Compound & Space group & Case & Theory & Surface energy [J/m2] \\
\hline
(11$\bar{2}$0)-oriented Y$_{2}$HfN$_{3}$ surface & P$\bar{3}$m1 & 10.0 Å film & PBEsol & 2.6 \\